r2SCAN+rVV10 predicts that rutile-type TiO2 ((100) film strained 50% of the way to the lattice of WO2, space group Pnnm) (remark: not checked against measurements; its symmetry isn't settled) has a mean titanium–ligand distance of 1.946 Å, a length of the shortest bond to any titanium atom of 1.925 Å, an effective coordination number of Ti of 5.9, a largest titanium shift from the ideal position of 0.00 Å and a largest oxygen shift from the ideal position of 0.06 Å.
r2SCAN+rVV10 gives rutile-type TiO2 ((110) film strained 50% of the way to the lattice of RuO2, space group Cmm2) (remark: not checked against measurements) a mean titanium–ligand distance of 1.958 Å, a length of the shortest bond to any titanium atom of 1.913 Å, an effective coordination number of Ti of 5.9, a largest titanium shift from the ideal position of 0.07 Å and a largest oxygen shift from the ideal position of 0.00 Å.
r2SCAN+rVV10 predicts that the 8-formula-unit cell of α-PbO2-phase TiO2 containing 1 La and 1 V in place of Ti atoms (most stable of the configurations tested, unstressed, P1 space group) (remark: not checked against measurements; the α-PbO2-type cell is partly reconstructed; the α-PbO2-type cell's phonons weren't tested) has a mean titanium–ligand distance of 1.932 Å, an effective coordination number of Ti of 5.1, a mean vanadium–ligand distance of 1.758 Å, an effective coordination number of V of 4, a mean lanthanum–ligand distance of 2.356 Å and an effective coordination number of La of 6.3.
r2SCAN+rVV10 predicts that the α-PbO2 phase of TiO2 with 4 zirconium in place of titanium per 8 formula units (SQS, no configurational averaging, zero stress, space group: P1) (remark: not checked against measurements; the α-PbO2-type cell is partly reconstructed; the α-PbO2-type cell's phonons weren't tested) has a mean titanium–ligand distance of 1.946 Å, an effective coordination number of Ti of 5.5, a mean zirconium–ligand distance of 2.115 Å and an effective coordination number of Zr of 6.1.
r2SCAN+rVV10 gives a rutile TiO2 supercell (8 formula units) with 1 Ge substituting for Ti (C2/m phase, (001) film, biaxial strain of -2%) (remark: not checked against measurements) a mean titanium–ligand distance of 1.939 Å, a length of the shortest bond to any titanium atom of 1.901 Å, an effective coordination number of Ti of 6, a largest titanium shift from the ideal position of 0.07 Å, a mean germanium–ligand distance of 1.891 Å and a length of the shortest bond to any germanium atom of 1.888 Å.
r2SCAN+rVV10 predicts that brookite TiO2 alloyed with Hf on the Ti sublattice (1 Hf per 16 formula units) (zero-stress equilibrium geometry, P1 symmetry) (remark: not checked against measurements; the brookite cell's phonons weren't tested) has a mean titanium–ligand distance of 1.944 Å, an effective coordination number of Ti of 5.8, a mean hafnium–ligand distance of 2.052 Å and an effective coordination number of Hf of 5.9.
r2SCAN+rVV10 predicts that rutile TiO2 ((111) film strained 50% of the way to the lattice of MoO2, space group C2/c) (remark: not checked against measurements) has a mean titanium–ligand distance of 1.951 Å, a length of the shortest bond to any titanium atom of 1.858 Å, an effective coordination number of Ti of 5.7, a largest titanium shift from the ideal position of 0.16 Å and a largest oxygen shift from the ideal position of 0.01 Å.
r2SCAN+rVV10 gives brookite TiO2 with 2 In substituting for Ti and 1 O vacancy per 8 formula units (lowest-energy config. found, stress = 0, SG P-1) (remark: not checked against measurements; the brookite cell's phonons weren't tested) a mean titanium–ligand distance of 1.882 Å, an effective coordination number of Ti of 4.7, a mean indium–ligand distance of 2.151 Å and an effective coordination number of In of 5.9.
r2SCAN+rVV10 predicts that rutile TiO2 with 2 B for Ti and 1 O vacancy in 8 formula units (lowest arrangement found, stress-free, space group P1) (remark: not checked against measurements; the rutile cell is probably only metastable) has a mean titanium–ligand distance of 1.917 Å, a length of the shortest bond to any titanium atom of 1.761 Å, an effective coordination number of Ti of 5.1, a largest titanium shift from the ideal position of 0.41 Å, a mean boron–ligand distance of 1.380 Å and a length of the shortest bond to any boron atom of 1.361 Å.
r2SCAN+rVV10 predicts that (Er, F) co-doped rutile TiO2 with 1 Er replacing Ti and 1 F replacing O in 8 formula units (energetically most favorable arrangement found, stress-free monoclinic cell (Cm)) (remark: not checked against measurements) has a mean titanium–ligand distance of 1.938 Å, a length of the shortest bond to any titanium atom of 1.783 Å, an effective coordination number of Ti of 5.5, a largest titanium shift from the ideal position of 0.21 Å, a mean erbium–ligand distance of 2.178 Å and a length of the shortest bond to any erbium atom of 2.137 Å.
r2SCAN+rVV10 predicts that rutile TiO2 ((100) film at +0.5% biaxial strain, space group Pnnm) (remark: not checked against measurements) has a mean titanium–ligand distance of 1.957 Å, a length of the shortest bond to any titanium atom of 1.950 Å, an effective coordination number of Ti of 6, a largest titanium shift from the ideal position of 0.00 Å and a largest oxygen shift from the ideal position of 0.02 Å.
r2SCAN+rVV10 predicts that anatase TiO2 co-doped with 1 Be on Ti and 2 F on O sites per 8 formula units (most stable of the configurations tested, unstressed, P1 space group) (remark: not checked against measurements) has a mean titanium–ligand distance of 1.935 Å, an effective coordination number of Ti of 5.8, a mean beryllium–ligand distance of 1.560 Å and an effective coordination number of Be of 3.
r2SCAN+rVV10 gives anatase TiO2 co-doped with 1 Mg substituting for Ti and 2 interstitial H per 16 formula units (most stable of the configurations tested, unstressed, P1 space group) (remark: not checked against measurements) a mean titanium–ligand distance of 1.944 Å, a length of the shortest bond to any titanium atom of 1.800 Å, an effective coordination number of Ti of 5.9, a largest titanium shift from the ideal position of 0.13 Å, a mean magnesium–ligand distance of 2.015 Å and a length of the shortest bond to any magnesium atom of 1.953 Å.
r2SCAN+rVV10 gives perovskite SrTiO3 with 1 Bi for Sr and 1 Li for Sr in 8 formula units (lowest arrangement found, stress-free, space group P4mm) (remark: not checked against measurements) a mean titanium–ligand distance of 1.932 Å, a length of the shortest bond to any titanium atom of 1.797 Å, an effective coordination number of Ti of 5.5, a largest titanium shift from the ideal position of 0.22 Å and a largest oxygen shift from the ideal position of 0.19 Å.
r2SCAN+rVV10 gives rutile TiO2 codoped with 1 Mg_Ti and 2 Sb_Ti per 8 f.u. (lowest-energy configuration found, zero stress, space group Imm2) (remark: not checked against measurements) a mean titanium–ligand distance of 1.948 Å, a length of the shortest bond to any titanium atom of 1.824 Å, an effective coordination number of Ti of 5.7, a largest titanium shift from the ideal position of 0.18 Å, a mean antimony–ligand distance of 1.980 Å and a length of the shortest bond to any antimony atom of 1.950 Å.
r2SCAN+rVV10 gives an anatase TiO2/SiO2 (001) superlattice (3 + 1 cation layers per period, relaxed at zero stress, C2) (remark: not checked against measurements) a mean titanium–ligand distance of 1.935 Å, a length of the shortest bond to any titanium atom of 1.882 Å, an effective coordination number of Ti of 5.8, a largest titanium shift from the ideal position of 0.23 Å, a mean silicon–ligand distance of 1.787 Å and a length of the shortest bond to any silicon atom of 1.724 Å.
r2SCAN+rVV10 predicts that the 24-formula-unit anatase TiO2 cell containing 2 Al_Ti and 1 oxygen vacancy (V_O) (lowest-energy config. found, stress = 0, SG P2/m) (remark: not checked against measurements) has a mean titanium–ligand distance of 1.938 Å, an effective coordination number of Ti of 5.8, a mean aluminum–ligand distance of 1.840 Å and an effective coordination number of Al of 4.9.
r2SCAN+rVV10 predicts that α-PbO2-type TiO2 with 1 Ca for Ti and 1 O vacancy in 12 formula units (lowest arrangement found, stress-free, space group P1) (remark: not checked against measurements; the α-PbO2-type cell is partly reconstructed; the α-PbO2-type cell's phonons weren't tested) has a mean titanium–ligand distance of 1.922 Å, an effective coordination number of Ti of 5.2, a mean calcium–ligand distance of 2.296 Å and an effective coordination number of Ca of 5.9.
r2SCAN+rVV10 predicts that the α-PbO2 phase of TiO2 with 1 germanium in place of titanium per 16 formula units (zero-stress equilibrium geometry, C2 symmetry) (remark: not checked against measurements; the α-PbO2-type cell's phonons weren't tested) has a mean titanium–ligand distance of 1.941 Å, an effective coordination number of Ti of 5.6, a mean germanium–ligand distance of 1.902 Å and an effective coordination number of Ge of 5.9.
r2SCAN+rVV10 gives anatase TiO2 co-doped with 1 Bi substituting for Ti and 1 interstitial H per 8 formula units (most stable of the configurations tested, unstressed, P1 space group) (remark: not checked against measurements) a mean titanium–ligand distance of 1.940 Å, a length of the shortest bond to any titanium atom of 1.832 Å, an effective coordination number of Ti of 5.7, a largest titanium shift from the ideal position of 0.31 Å, a mean bismuth–ligand distance of 2.300 Å and a length of the shortest bond to any bismuth atom of 2.176 Å.
r2SCAN+rVV10 gives a rutile TiO2 supercell (8 formula units) containing 1 interstitial H plus 1 In substituting for Ti (most stable of the configurations tested, unstressed, P1 space group) (remark: not checked against measurements) a mean titanium–ligand distance of 1.945 Å, a length of the shortest bond to any titanium atom of 1.831 Å, an effective coordination number of Ti of 5.6, a largest titanium shift from the ideal position of 0.22 Å, a mean indium–ligand distance of 2.128 Å and a length of the shortest bond to any indium atom of 2.097 Å.
r2SCAN+rVV10 gives Zr-substituted anatase TiO2 (2 Zr on Ti sites per 8 formula units) (single quasirandom supercell with P-1 symmetry at zero stress) (remark: not checked against measurements) a mean titanium–ligand distance of 1.952 Å, a length of the shortest bond to any titanium atom of 1.897 Å, an effective coordination number of Ti of 5.9, a largest titanium shift from the ideal position of 0.10 Å, a mean zirconium–ligand distance of 2.067 Å and a length of the shortest bond to any zirconium atom of 2.036 Å.
r2SCAN+rVV10 predicts that anatase TiO2 co-doped with 1 Dy and 1 Ta on Ti sites per 8 formula units (most stable of the configurations tested, unstressed, P1 space group) (remark: not checked against measurements) has a mean titanium–ligand distance of 1.939 Å, an effective coordination number of Ti of 5.7, a mean dysprosium–ligand distance of 2.213 Å, an effective coordination number of Dy of 5.8, a mean tantalum–ligand distance of 1.972 Å and an effective coordination number of Ta of 5.9.
r2SCAN+rVV10 predicts that the 8-formula-unit anatase TiO2 cell containing 2 Y_Ti and 1 oxygen vacancy (V_O) (most stable of the configurations tested, unstressed, P1 space group) (remark: not checked against measurements; the anatase cell is probably only metastable; the anatase cell is partly reconstructed) has a mean titanium–ligand distance of 1.900 Å, a length of the shortest bond to any titanium atom of 1.734 Å, an effective coordination number of Ti of 4.9, a largest titanium shift from the ideal position of 0.71 Å, a mean yttrium–ligand distance of 2.266 Å and a length of the shortest bond to any yttrium atom of 2.141 Å.